PBEsol ΔSCF on HSE06 geometries run on all-amorphous HfO2-on-In2O3 stack, Hf atom (bonded to 6 O at 2.02 to 2.26 Å; 3.1 Å from the defect's centre; 3.6 Å into the amorphous HfO2 from the interface) at an O vacancy with added S (charge +6; 2.2 Å into the amorphous HfO2 from the interface) in a stack (remark: atoms' shifts narrowly missed their lab check; one small model of the interface; includes a wider rearrangement of the stack; the frozen core made Hf's shifts 21% too large in test molecules) finished: core-level Hf 4f binding-energy shift (relative to the mean line inside the amorphous HfO2 without the defect) = 0.67 eV, initial-state part of the Hf 4f shift (relative to the mean line inside the amorphous HfO2 without the defect) = 0.74 eV, final-state (screening) part of the Hf 4f shift (relative to the mean line inside the amorphous HfO2 without the defect) = -0.07 eV
PBEsol ΔSCF on r²SCAN geometries run on metal-insulator-metal stack of monoclinic (010) HfO2 with (001) TiN electrodes and an additional oxygen dose of 3.7 × 10¹⁴ atoms/cm², Hf atom (bonded to 5 O at 1.94 to 2.25 Å and 1 H at 2.21 Å; bonded to the added H; 3.0 Å into the monoclinic HfO2(010) from the electrode's outer plane) at H on O's site (2.0 Å into the monoclinic HfO2(010) from the electrode's outer plane) in a stack (remark: atoms' shifts narrowly missed their lab check; one small model of the interface; the shift's zero is unsure by a few tenths of an eV; the frozen core made Hf's shifts 21% too large in test molecules) finished: core-level Hf 4f binding-energy shift (relative to the mean line 3 to 5.5 Å from the metal in the monoclinic HfO2(010) without the defect) = -0.15 eV, initial-state part of the Hf 4f shift (relative to the mean line 3 to 5.5 Å from the metal in the monoclinic HfO2(010) without the defect) = 0.08 eV, final-state (screening) part of the Hf 4f shift (relative to the mean line 3 to 5.5 Å from the metal in the monoclinic HfO2(010) without the defect) = -0.23 eV
PBEsol ΔSCF on HSE06 geometries run on o-phase Hf0.5Zr0.5O2(100) on an amorphous SiO2 layer, Hf atom (bonded to 2 F at 1.92 to 2.14 Å and 4 O at 1.95 to 2.25 Å; bonded to the added F; 0.9 Å into the orthorhombic Hf0.5Zr0.5O2 from the interface) at an O vacancy with added 2 F (charge 0; at the interface) in a stack (remark: atoms' shifts narrowly missed their lab check; one small model of the interface; the alloy is an ordered stand-in; the frozen core made Hf's shifts 21% too large in test molecules) finished: core-level Hf 4f binding-energy shift (relative to the mean line inside the orthorhombic Hf0.5Zr0.5O2 without the defect) = -0.14 eV, initial-state part of the Hf 4f shift (relative to the mean line inside the orthorhombic Hf0.5Zr0.5O2 without the defect) = -0.50 eV, final-state (screening) part of the Hf 4f shift (relative to the mean line inside the orthorhombic Hf0.5Zr0.5O2 without the defect) = 0.36 eV
PBEsol ΔSCF on HSE06 geometries run on monoclinic-phase (001) HfO2 on top of a-SiO2, Hf atom (bonded to 6 O at 2.03 to 2.15 Å; 2.3 Å from the defect's centre; 6.2 Å into the monoclinic HfO2 from the other interface) at an O vacancy (charge +2; 5.9 Å into the monoclinic HfO2 from the interface) in a stack (remark: atoms' shifts narrowly missed their lab check; one small model of the interface; the frozen core made Hf's shifts 21% too large in test molecules) finished: core-level Hf 4f binding-energy shift (relative to the mean line inside the monoclinic HfO2 without the defect) = 0.44 eV, initial-state part of the Hf 4f shift (relative to the mean line inside the monoclinic HfO2 without the defect) = 0.43 eV, final-state (screening) part of the Hf 4f shift (relative to the mean line inside the monoclinic HfO2 without the defect) = 0.01 eV
r²SCAN ΔSCF on HSE06 geometries run on HfO2/SiO2 on a (110)-oriented silicon substrate, Hf atom (bonded to 5 O at 2.00 to 2.18 Å and 1 H at 2.04 Å; bonded to the added H; 4.0 Å into the amorphous HfO2 from the SiO2/HfO2 interface nearest the channel's lower face) at interstitial H (charge -1; 3.7 Å into the amorphous HfO2 from the SiO2/HfO2 interface nearest the channel's lower face) in a stack (remark: atoms' shifts narrowly missed their lab check; one small model of the interface; includes a wider rearrangement of the stack; without the defect, a final state kept from drawing electrons into an empty level; a final state kept from drawing electrons into an empty level; the frozen core made Hf's shifts 21% too large in test molecules) finished: core-level Hf 4f binding-energy shift (relative to the same atom without the defect) = 0.11 eV
HSE06 ΔSCF on HSE06+D3(BJ) geometries run on monolayer WSe2 capped with amorphous HfO2, Hf atom (bonded to 7 O at 2.05 to 2.50 Å and 1 Cl at 2.38 Å; bonded to the added Cl; 2.8 Å into the amorphous HfO2 from the interface) at an O dangling bond (backed by one Hf) with Cl in place of the O (charge 0; 1.2 Å into the amorphous HfO2 from the interface) in a stack (remark: atoms' shifts narrowly missed their lab check; one small model of the interface; the frozen core made Hf's shifts 21% too large in test molecules) finished: core-level Hf 4f binding-energy shift (relative to the mean line inside the amorphous HfO2 without the defect) = 0.04 eV
r²SCAN ΔSCF run on monoclinic HfO2 (space group #14), Ba–Ba complex (Ba_Hf–Ba_Hf), charge 0, on the O site with 3 Hf at 2.04 to 2.14 Å, atom: Hf with 8 O at 2.03 to 2.64 Å, 2.6 Å from the defect (remark: such values missed their lab check, which had only other elements; the frozen core may make Hf's shifts 10 to 20% too large) finished: core-level Hf 4f binding-energy shift (relative to the perfect crystal) = -0.08 eV, initial-state part of the Hf 4f shift (relative to the perfect crystal) = -0.07 eV, final-state (screening) part of the Hf 4f shift (relative to the perfect crystal) = -0.01 eV
PBEsol ΔSCF on r²SCAN geometries run on rhombohedral LaAlO3 (space group #167), Hf–Mg complex (Hf_Al–Mg_Al), charge 0, atom: Hf with 6 O at 1.98 to 2.03 Å, part of the defect (remark: such values missed their lab check, which had only other elements; the frozen core may make Hf's shifts 10 to 20% too large) finished: core-level Hf 4f binding-energy shift (relative to Hf on Al's site at charge +1) = -0.21 eV
PBEsol ΔSCF on r²SCAN geometries run on 2H-AlN, Ga–Hf complex (Ga_Al–Hf_Al), charge +1, atom: Hf with 5 N at 2.02 to 2.91 Å, part of the defect (remark: such values missed their lab check, which had only other elements; the frozen core may make Hf's shifts 10 to 20% too large) finished: core-level Hf 4f binding-energy shift (relative to Hf on Al's site at charge +1) = -0.07 eV
HSE06 ΔSCF run on all-amorphous HfO2-on-InGaZn4O7 stack, Hf atom (bonded to 6 O at 1.96 to 2.26 Å; 3.0 Å from the defect's centre; 3.0 Å into the amorphous HfO2 from the interface) at an O vacancy with added 2 H (charge +4; 1.8 Å into the amorphous HfO2 from the interface) in a stack (remark: atoms' shifts narrowly missed their lab check; one small model of the interface; includes a wider rearrangement of the stack; the passivant doesn't stay bonded at the defect; the frozen core made Hf's shifts 21% too large in test molecules) finished: core-level Hf 4f binding-energy shift (relative to the same atom without the defect) = 0.97 eV
r²SCAN ΔSCF on HSE06 geometries run on all-amorphous HfO2-on-InGa3Zn2O8 stack, Hf atom (bonded to 1 F at 1.95 Å and 5 O at 1.98 to 2.40 Å; bonded to the added F; 0.6 Å into the amorphous HfO2 from the interface) at an O vacancy with added 2 F (charge 0; 1.4 Å into the amorphous InGa3Zn2O8 from the interface) in a stack (remark: atoms' shifts narrowly missed their lab check; one small model of the interface; includes a wider rearrangement of the stack; the frozen core made Hf's shifts 21% too large in test molecules) finished: core-level Hf 4f binding-energy shift (relative to the same atom without the defect) = -0.35 eV
PBEsol ΔSCF on r²SCAN geometries run on monoclinic HfO2(010) between Pt(111) electrodes, Hf atom (bonded to 7 O at 2.03 to 2.57 Å; bonded to the added O; 2.9 Å into the monoclinic HfO2(010) from the electrode's outer plane) at interstitial O (1.9 Å into the monoclinic HfO2(010) from the electrode's outer plane) in a stack (remark: atoms' shifts narrowly missed their lab check; one small model of the interface; the frozen core made Hf's shifts 21% too large in test molecules) finished: core-level Hf 4f binding-energy shift (relative to the same atom without the defect) = -0.20 eV, initial-state part of the Hf 4f shift (relative to the same atom without the defect) = -0.33 eV, final-state (screening) part of the Hf 4f shift (relative to the same atom without the defect) = 0.13 eV
PBEsol ΔSCF on r²SCAN geometries run on beta-Si3N4, Hf–O complex (Hf_Si–O_i), charge -2, atom: Hf with 5 N at 2.00 to 2.95 Å and 1 O at 2.05 Å, part of the defect (remark: such values missed their lab check, which had only other elements; the frozen core may make Hf's shifts 10 to 20% too large) finished: core-level Hf 4f binding-energy shift (relative to Hf on Si's site at charge 0) = -1.04 eV
r²SCAN ΔSCF on HSE06 geometries run on all-amorphous HfO2-on-InGaZnO4 stack, Hf atom (bonded to 6 O at 1.98 to 2.34 Å; 2.3 Å from the defect's centre; 0.8 Å into the amorphous HfO2 from the interface) at an O vacancy (charge 0; 1.9 Å into the amorphous HfO2 from the interface) in a stack (remark: atoms' shifts narrowly missed their lab check; one small model of the interface; includes a wider rearrangement of the stack; atoms move off their sites; the carrier is trapped on other atoms nearby; the frozen core made Hf's shifts 21% too large in test molecules) finished: core-level Hf 4f binding-energy shift (relative to the same atom without the defect) = -0.21 eV
LAK ΔSCF on r²SCAN geometries run on m-HfO2(010) between two Mo(110) contacts (5.6 extra O/nm²), Hf atom (bonded to 1 N at 2.03 Å and 5 O at 2.11 to 2.21 Å; bonded to the added N; 3.2 Å into the monoclinic HfO2(010) from the electrode's outer plane) at N on O's site (4.5 Å into the monoclinic HfO2(010) from the electrode's outer plane) in a stack (remark: atoms' shifts narrowly missed their lab check; one small model of the interface; without the defect, a final state screened by an electron from the metal, up to 1 eV under the poorly screened one; the frozen core made Hf's shifts 21% too large in test molecules) finished: core-level Hf 4f binding-energy shift (relative to the same atom without the defect) = -0.50 eV
r²SCAN ΔSCF run on monoclinic ZrO2 (space group P21/c), Hf on Zr's site next to a vacancy of O, charge 0, on the O site with 4 Zr at 2.15 to 2.27 Å, atom: Hf with 6 O at 2.02 to 2.24 Å, part of the defect (remark: such values missed their lab check, which had only other elements; the frozen core may make Hf's shifts 10 to 20% too large) finished: core-level Hf 4f binding-energy shift (relative to Hf on Zr's site at charge 0) = -0.38 eV, initial-state part of the Hf 4f shift (relative to Hf on Zr's site at charge 0) = -0.11 eV, final-state (screening) part of the Hf 4f shift (relative to Hf on Zr's site at charge 0) = -0.27 eV
r²SCAN ΔSCF run on TaN(001)/m-HfO2(001)/TaN(001) MIM structure, Hf atom (bonded to 5 O at 1.99 to 2.25 Å and 1 Cl at 2.52 Å; bonded to the added Cl; 3.5 Å into the monoclinic HfO2(001) from the electrode's outer plane) at Cl on O's site (2.2 Å into the monoclinic HfO2(001) from the electrode's outer plane) in a stack (remark: atoms' shifts narrowly missed their lab check; one small model of the interface; the stack has a lower, rebuilt form; without the defect, a final state screened by an electron from the metal, up to 1 eV under the poorly screened one; a final state screened by an electron from the metal, up to 1 eV under the poorly screened one; the frozen core made Hf's shifts 21% too large in test molecules) finished: core-level Hf 4f binding-energy shift (relative to the same atom without the defect) = -0.07 eV
PBEsol ΔSCF on r²SCAN geometries run on cubic Y2O3 (space group #206), Hf–vacancy complex (Hf_Y–V_O), charge -1, on the Y site with 6 O at 2.25 to 2.33 Å, atom: Hf with 5 O at 2.07 to 2.39 Å, part of the defect (remark: such values missed their lab check, which had only other elements; the frozen core may make Hf's shifts 10 to 20% too large; less sure, as charge may have moved towards the hole) finished: core-level Hf 4f binding-energy shift (relative to Hf on Y's site at charge +1) = -1.64 eV
PBEsol ΔSCF on HSE06+D3(BJ) geometries run on monolayer WS2 capped with amorphous HfO2, Hf atom (bonded to 5 O at 2.00 to 2.29 Å and 1 Hf at 3.79 Å; 2.0 Å from the defect's centre; 5.5 Å into the amorphous HfO2 from the interface) at an O vacancy (charge 0; 4.2 Å into the amorphous HfO2 from the interface) in a stack (remark: atoms' shifts narrowly missed their lab check; one small model of the interface; the frozen core made Hf's shifts 21% too large in test molecules) finished: core-level Hf 4f binding-energy shift (relative to the mean line inside the amorphous HfO2 without the defect) = -0.59 eV, initial-state part of the Hf 4f shift (relative to the mean line inside the amorphous HfO2 without the defect) = -0.19 eV, final-state (screening) part of the Hf 4f shift (relative to the mean line inside the amorphous HfO2 without the defect) = -0.40 eV
PBEsol ΔSCF on HSE06 geometries run on all-amorphous HfO2-on-Al2O3 stack, Hf atom (bonded to 1 H at 1.99 Å and 6 O at 2.09 to 2.20 Å; bonded to the added H; 1.4 Å into the amorphous HfO2 from the interface) at an O vacancy with added H (charge -1; 0.3 Å into the amorphous HfO2 from the interface) in a stack (remark: atoms' shifts narrowly missed their lab check; one small model of the interface; includes a wider rearrangement of the stack; the frozen core made Hf's shifts 21% too large in test molecules) finished: core-level Hf 4f binding-energy shift (relative to the mean line inside the amorphous HfO2 without the defect) = -0.29 eV, initial-state part of the Hf 4f shift (relative to the mean line inside the amorphous HfO2 without the defect) = 0.04 eV, final-state (screening) part of the Hf 4f shift (relative to the mean line inside the amorphous HfO2 without the defect) = -0.33 eV